Calculated properties

## LaRu3Zn2 (P6/mmm)
DFT (r2SCAN) results
cell volume per atom: 17 Å^3/atom